Relaxed structures from a DFT study of Cu on Ga's site in GaSb (F-43m)

They can include metastable forms and reference structures, such as a clean host or a free molecule. Learned potentials proposed many of the starting structures, and made any amorphous part.

A periodic cell (CuGa107Sb108, charge -1, net moment 1 μB), relaxed in HSE06:
216
Lattice="0.0002 0 -18.3959 18.3976 0 -0.0002 0 -18.3979 0" pbc="T T T"
Ga 12.273 -12.265 -18.394
Ga 9.204 -9.193 -18.392
Ga 15.336 -9.176 -18.391
Ga 9.217 -3.064 -18.391
Ga 18.362 -0.043 -18.376
Ga 12.301 -6.087 -18.344
Sb 1.524 -16.876 -16.87
Sb 7.67 -16.866 -16.863
Sb 13.795 -16.89 -16.873
Sb 4.596 -13.8 -16.864
Sb 10.736 -13.801 -16.864
Sb 16.859 -13.802 -16.868
Sb 1.527 -10.725 -16.864
Sb 7.666 -10.732 -16.862
Sb 13.801 -10.723 -16.865
Sb 4.597 -7.664 -16.863
Sb 10.738 -7.656 -16.861
Sb 16.861 -7.631 -16.866
Sb 1.517 -4.601 -16.866
Sb 7.67 -4.596 -16.864
Sb 13.87 -4.511 -16.902
Sb 16.81 -1.611 -16.925
Sb 4.597 -1.535 -16.866
Sb 10.757 -1.535 -16.862
Ga 15.277 -6.103 -15.354
Ga 18.372 -3.038 -15.357
Ga 15.351 -0.048 -15.371
Ga 6.133 -15.336 -15.334
Ga 12.275 -15.346 -15.341
Ga 18.39 -15.343 -15.338
Ga 3.058 -12.266 -15.336
Ga 9.202 -12.269 -15.333
Ga 15.331 -12.264 -15.334
Ga 6.129 -9.2 -15.332
Ga 12.266 -9.194 -15.328
Ga 18.384 -9.18 -15.344
Ga 3.058 -6.124 -15.338
Ga 9.198 -6.136 -15.326
Ga 6.133 -3.067 -15.331
Ga 12.275 -3.122 -15.345
Ga 3.06 -0.004 -15.334
Ga 9.211 -0.012 -15.34
Sb 4.598 -16.866 -13.799
Sb 10.735 -16.868 -13.801
Sb 16.857 -16.879 -13.81
Sb 1.528 -13.802 -13.802
Sb 7.666 -13.8 -13.799
Sb 13.798 -13.801 -13.802
Sb 4.594 -10.734 -13.799
Sb 10.732 -10.733 -13.798
Sb 16.863 -10.725 -13.803
Sb 1.529 -7.661 -13.801
Sb 7.661 -7.668 -13.796
Sb 13.8 -7.667 -13.792
Sb 4.597 -4.599 -13.798
Sb 10.72 -4.6 -13.786
Sb 16.86 -4.601 -13.816
Sb 1.532 -1.537 -13.799
Sb 7.669 -1.532 -13.799
Sb 13.791 -1.541 -13.814
Ga 3.062 -15.334 -12.268
Ga 9.202 -15.336 -12.268
Ga 15.329 -15.341 -12.272
Ga 6.13 -12.267 -12.267
Ga 12.266 -12.267 -12.266
Ga 18.391 -12.265 -12.272
Ga 3.06 -9.196 -12.27
Ga 9.199 -9.199 -12.264
Ga 15.328 -9.199 -12.263
Ga 6.13 -6.132 -12.264
Ga 12.263 -6.136 -12.265
Ga 18.388 -6.123 -12.274
Ga 3.065 -3.065 -12.265
Ga 9.194 -3.069 -12.257
Ga 15.331 -3.068 -12.282
Ga 6.132 -0.002 -12.267
Ga 12.272 -0.01 -12.272
Ga 18.393 -0.004 -12.271
Sb 1.53 -16.866 -10.733
Sb 7.666 -16.865 -10.733
Sb 13.798 -16.867 -10.731
Sb 4.598 -13.799 -10.733
Sb 10.733 -13.798 -10.732
Sb 16.863 -13.8 -10.735
Sb 1.53 -10.733 -10.735
Sb 7.665 -10.732 -10.731
Sb 13.799 -10.732 -10.729
Sb 4.596 -7.667 -10.733
Sb 10.732 -7.666 -10.727
Sb 16.864 -7.663 -10.734
Sb 1.531 -4.599 -10.733
Sb 7.662 -4.601 -10.726
Sb 13.799 -4.597 -10.735
Sb 4.599 -1.532 -10.731
Sb 10.733 -1.533 -10.731
Sb 16.861 -1.536 -10.734
Ga 6.132 -15.333 -9.199
Ga 12.266 -15.331 -9.197
Ga 18.393 -15.336 -9.198
Ga 3.062 -12.266 -9.2
Ga 9.2 -12.265 -9.197
Ga 15.328 -12.266 -9.198
Ga 6.132 -9.198 -9.198
Ga 12.267 -9.197 -9.194
Ga 18.395 -9.199 -9.202
Ga 3.065 -6.132 -9.199
Ga 9.202 -6.131 -9.193
Ga 15.333 -6.128 -9.199
Ga -0.001 -3.067 -9.197
Ga 6.133 -3.065 -9.197
Ga 12.27 -3.066 -9.196
Ga 3.063 -0.002 -9.198
Ga 9.201 0 -9.198
Ga 15.331 -0.004 -9.196
Sb 4.597 -16.864 -7.665
Sb 10.732 -16.863 -7.666
Sb 16.864 -16.866 -7.661
Sb 1.531 -13.799 -7.665
Sb 7.666 -13.798 -7.664
Sb 13.799 -13.795 -7.663
Sb 4.599 -10.732 -7.665
Sb 10.734 -10.729 -7.661
Sb 16.865 -10.731 -7.664
Sb 1.533 -7.668 -7.668
Sb 7.668 -7.665 -7.662
Sb 13.801 -7.659 -7.659
Sb 4.604 -4.6 -7.668
Sb 10.737 -4.597 -7.659
Sb 16.863 -4.596 -7.661
Sb 1.531 -1.532 -7.662
Sb 7.665 -1.532 -7.666
Sb 13.801 -1.534 -7.658
Ga 12.264 -18.395 -6.128
Ga 3.062 -15.335 -6.129
Ga 9.202 -15.33 -6.13
Ga 15.327 -15.332 -6.13
Ga 6.133 -12.265 -6.131
Ga 12.268 -12.26 -6.125
Ga 18.394 -12.268 -6.128
Ga 3.065 -9.199 -6.131
Ga 9.204 -9.194 -6.126
Ga 15.334 -9.191 -6.124
Ga 0.003 -6.134 -6.131
Ga 6.137 -6.131 -6.128
Ga 12.279 -6.118 -6.116
Ga 3.073 -3.069 -6.136
Ga 9.201 -3.061 -6.13
Ga 15.336 -3.063 -6.113
Ga 6.133 0 -6.131
Ga 18.387 -0.012 -6.12
Sb 1.53 -16.867 -4.596
Sb 7.665 -16.862 -4.599
Sb 13.802 -16.864 -4.601
Sb 4.598 -13.798 -4.598
Sb 10.735 -13.795 -4.596
Sb 16.863 -13.801 -4.595
Sb 1.532 -10.732 -4.599
Sb 7.67 -10.729 -4.596
Sb 13.802 -10.723 -4.59
Sb 4.603 -7.666 -4.599
Sb 10.74 -7.657 -4.591
Sb 16.865 -7.652 -4.589
Sb 1.544 -4.599 -4.61
Sb 7.672 -4.597 -4.595
Sb 13.805 -4.586 -4.569
Sb 4.601 -1.532 -4.599
Sb 10.733 -1.533 -4.598
Sb 16.865 -1.533 -4.574
Ga 9.202 -18.395 -3.067
Ga 6.134 -15.33 -3.066
Ga 12.265 -15.338 -3.066
Ga 18.387 -15.346 -3.056
Ga 3.064 -12.266 -3.064
Ga 9.206 -12.26 -3.063
Ga 15.333 -12.265 -3.059
Ga 0.001 -9.193 -3.064
Ga 6.136 -9.196 -3.064
Ga 3.065 -6.135 -3.068
Ga 9.214 -6.118 -3.052
Ga 6.134 -3.065 -3.062
Ga 18.383 -3.117 -3.055
Ga 3.061 -0.008 -3.06
Ga 12.281 -9.177 -3.049
Ga 15.378 -6.084 -3.025
Ga 12.294 -3.009 -3.035
Ga 15.275 -0.034 -3.042
Sb 4.6 -16.866 -1.534
Sb 10.73 -16.864 -1.53
Sb 16.856 -16.89 -1.537
Sb 1.528 -13.801 -1.533
Sb 7.668 -13.794 -1.532
Sb 13.801 -13.804 -1.531
Sb 4.601 -10.732 -1.533
Sb 10.741 -10.723 -1.529
Sb 16.862 -10.724 -1.53
Sb 1.537 -7.667 -1.531
Sb 7.671 -7.659 -1.53
Sb 13.81 -7.627 -1.519
Sb 4.596 -4.597 -1.532
Sb 10.761 -4.588 -1.525
Sb 16.83 -4.508 -1.459
Sb 13.875 -1.597 -1.457
Sb 1.52 -1.538 -1.541
Sb 7.672 -1.534 -1.531
Ga 18.374 -6.104 -0.051
Ga 12.288 -0.035 -0.056
Ga 15.331 -15.354 -0.001
Ga 3.06 -15.339 -0.003
Ga 9.201 -15.332 -0.004
Ga 6.132 -12.266 -0.003
Ga 18.394 -12.264 0
Ga 3.067 -9.199 -0.003
Ga 6.132 -6.129 0.002
Ga 3.049 -3.067 0
Cu 15.321 -3.081 -0.007
Ga 6.135 -0.003 0

A periodic cell (CuGa107Sb108, charge -2), relaxed in HSE06:
216
Lattice="0.0002 0 -18.3959 18.3976 0 -0.0002 0 -18.3979 0" pbc="T T T"
Ga 3.068 -15.331 -18.39
Ga 9.199 -9.199 -18.39
Cu 15.337 -3.071 -18.39
Ga 12.297 -6.101 -18.336
Ga 18.368 -0.031 -18.336
Sb 1.535 -16.861 -16.866
Sb 7.67 -16.868 -16.863
Sb 13.803 -16.894 -16.865
Sb 4.602 -13.795 -16.863
Sb 10.736 -13.802 -16.863
Sb 16.862 -13.803 -16.866
Sb 1.528 -10.725 -16.865
Sb 7.663 -10.733 -16.862
Sb 13.8 -10.724 -16.866
Sb 4.593 -7.66 -16.864
Sb 10.729 -7.667 -16.866
Sb 16.857 -7.63 -16.87
Sb 1.499 -4.592 -16.87
Sb 7.671 -4.596 -16.865
Sb 13.863 -4.525 -16.936
Sb 16.792 -1.598 -16.936
Sb 4.592 -1.534 -16.866
Sb 10.762 -1.537 -16.865
Ga 15.27 -6.096 -15.366
Ga 12.296 -3.125 -15.359
Ga 18.362 -3.004 -15.365
Ga 15.391 -0.032 -15.36
Ga 3.062 -18.395 -15.327
Ga 0.002 -15.335 -15.328
Ga 6.136 -15.334 -15.332
Ga 12.281 -15.349 -15.344
Ga 3.062 -12.261 -15.333
Ga 9.203 -12.268 -15.332
Ga 15.331 -12.264 -15.335
Ga 6.129 -9.195 -15.333
Ga 12.263 -9.194 -15.328
Ga 18.38 -9.178 -15.348
Ga 3.047 -6.114 -15.347
Ga 9.203 -6.134 -15.327
Ga 6.132 -3.066 -15.334
Ga 9.216 -0.015 -15.344
Sb 4.601 -16.864 -13.797
Sb 10.737 -16.869 -13.802
Sb 16.861 -16.861 -13.795
Sb 1.532 -13.794 -13.798
Sb 7.668 -13.799 -13.797
Sb 13.799 -13.801 -13.801
Sb 4.596 -10.729 -13.799
Sb 10.732 -10.734 -13.797
Sb 16.863 -10.725 -13.803
Sb 1.525 -7.657 -13.805
Sb 7.662 -7.665 -13.797
Sb 13.801 -7.665 -13.797
Sb 4.593 -4.597 -13.802
Sb 10.728 -4.596 -13.794
Sb 16.858 -4.592 -13.831
Sb 1.533 -1.535 -13.797
Sb 7.669 -1.532 -13.8
Sb 13.801 -1.536 -13.828
Ga 0.003 -18.395 -12.268
Ga 3.066 -15.331 -12.265
Ga 9.206 -15.337 -12.269
Ga 15.337 -15.331 -12.263
Ga 6.132 -12.264 -12.266
Ga 12.268 -12.268 -12.266
Ga 18.394 -12.261 -12.268
Ga 3.058 -9.191 -12.271
Ga 9.2 -9.198 -12.265
Ga 15.325 -9.197 -12.265
Ga 6.129 -6.129 -12.268
Ga 12.263 -6.134 -12.268
Ga 18.38 -6.114 -12.284
Ga 3.066 -3.059 -12.265
Ga 9.199 -3.071 -12.262
Ga 15.331 -3.065 -12.288
Ga 6.136 -0.001 -12.266
Ga 12.281 -0.015 -12.28
Sb 1.533 -16.864 -10.729
Sb 7.668 -16.865 -10.732
Sb 13.799 -16.868 -10.735
Sb 4.599 -13.797 -10.731
Sb 10.734 -13.8 -10.732
Sb 16.865 -13.795 -10.729
Sb 1.531 -10.729 -10.734
Sb 7.666 -10.732 -10.731
Sb 13.798 -10.733 -10.729
Sb 4.596 -7.664 -10.734
Sb 10.732 -7.665 -10.729
Sb 16.863 -7.66 -10.738
Sb 1.528 -4.597 -10.737
Sb 7.663 -4.6 -10.729
Sb 13.8 -4.596 -10.738
Sb 4.601 -1.532 -10.729
Sb 10.736 -1.533 -10.734
Sb 16.862 -1.534 -10.738
Ga 6.134 -15.333 -9.197
Ga 12.269 -15.336 -9.198
Ga 18.396 -15.334 -9.195
Ga 3.064 -12.264 -9.198
Ga 9.202 -12.266 -9.197
Ga 15.33 -12.266 -9.197
Ga 6.132 -9.197 -9.198
Ga 12.268 -9.196 -9.195
Ga 18.394 -9.194 -9.202
Ga 3.063 -6.129 -9.202
Ga 9.202 -6.13 -9.195
Ga 15.331 -6.128 -9.198
Ga 6.134 -3.065 -9.197
Ga 12.27 -3.067 -9.197
Ga 18.394 -3.066 -9.198
Ga 3.064 -0.001 -9.195
Ga 9.204 -0.002 -9.198
Ga 15.332 -0.005 -9.197
Sb 4.599 -16.865 -7.662
Sb 10.734 -16.866 -7.664
Sb 16.864 -16.868 -7.661
Sb 1.532 -13.799 -7.663
Sb 7.667 -13.799 -7.664
Sb 13.799 -13.798 -7.665
Sb 4.599 -10.732 -7.665
Sb 10.734 -10.731 -7.662
Sb 16.865 -10.733 -7.668
Sb 1.533 -7.665 -7.668
Sb 7.667 -7.665 -7.663
Sb 13.798 -7.661 -7.661
Sb 4.602 -4.6 -7.668
Sb 10.735 -4.599 -7.661
Sb 16.862 -4.596 -7.66
Sb 1.53 -1.532 -7.661
Sb 7.666 -1.533 -7.665
Sb 13.802 -1.536 -7.658
Ga 3.061 -15.337 -6.125
Ga 9.202 -15.334 -6.129
Ga 15.327 -15.334 -6.128
Ga 6.134 -12.266 -6.129
Ga 12.269 -12.264 -6.127
Ga 18.395 -12.268 -6.128
Ga 3.065 -9.198 -6.131
Ga 9.206 -9.194 -6.125
Ga 15.337 -9.199 -6.132
Ga 0.002 -6.134 -6.128
Ga 6.136 -6.13 -6.129
Ga 12.281 -6.118 -6.115
Ga 3.068 -3.071 -6.132
Ga 9.202 -3.061 -6.129
Ga 15.333 -3.067 -6.106
Ga 6.132 -0.002 -6.127
Ga 12.266 -0.001 -6.123
Ga 18.384 -0.015 -6.115
Sb 1.528 -16.869 -4.594
Sb 7.666 -16.866 -4.597
Sb 13.805 -16.867 -4.596
Sb 4.598 -13.8 -4.597
Sb 10.735 -13.799 -4.596
Sb 16.864 -13.802 -4.595
Sb 1.533 -10.733 -4.599
Sb 7.668 -10.731 -4.597
Sb 13.799 -10.727 -4.595
Sb 4.601 -7.665 -4.599
Sb 10.737 -7.66 -4.594
Sb 16.861 -7.667 -4.602
Sb 1.536 -4.595 -4.603
Sb 7.67 -4.599 -4.595
Sb 13.802 -4.597 -4.569
Sb 4.596 -1.533 -4.595
Sb 10.735 -1.54 -4.596
Sb 16.862 -1.537 -4.57
Ga 6.132 -15.335 -3.063
Ga 12.267 -15.34 -3.064
Ga 18.383 -15.349 -3.05
Ga 3.064 -12.268 -3.063
Ga 9.204 -12.264 -3.062
Ga 15.332 -12.266 -3.06
Ga 0.002 -9.193 -3.067
Ga 6.136 -9.196 -3.063
Ga 3.062 -6.134 -3.068
Ga 9.216 -6.118 -3.05
Ga 6.134 -3.067 -3.061
Ga 3.05 -0.015 -3.05
Ga 9.207 -0.001 -3.065
Ga 12.281 -9.182 -3.05
Ga 15.391 -6.101 -3.034
Ga 18.368 -3.125 -3.035
Ga 12.303 -3.011 -3.028
Ga 15.277 -0.038 -3.028
Sb 4.596 -16.868 -1.533
Sb 10.735 -16.867 -1.526
Sb 16.862 -16.894 -1.529
Sb 1.529 -13.802 -1.533
Sb 7.666 -13.798 -1.532
Sb 13.802 -13.805 -1.529
Sb 4.601 -10.733 -1.533
Sb 10.736 -10.728 -1.532
Sb 16.861 -10.724 -1.531
Sb 1.533 -7.664 -1.53
Sb 7.669 -7.662 -1.533
Sb 13.801 -7.634 -1.53
Sb 4.592 -4.596 -1.531
Sb 10.761 -4.597 -1.529
Sb 16.791 -4.525 -1.468
Sb 13.875 -1.61 -1.456
Sb 1.503 -1.535 -1.53
Sb 7.673 -1.536 -1.529
Ga 18.362 -6.096 -0.062
Ga 12.303 -0.038 -0.054
Ga 15.333 -15.357 0.002
Ga 9.202 -15.334 -0.004
Ga 6.134 -12.265 -0.001
Ga 12.271 -12.266 0.001
Ga 18.393 -12.264 0
Ga 3.065 -9.197 -0.006
Ga 15.331 -9.174 0
Ga 6.132 -6.128 0
Ga 3.042 -3.065 0
Ga 9.224 -3.067 0.002
Ga 6.134 -0.005 0.001
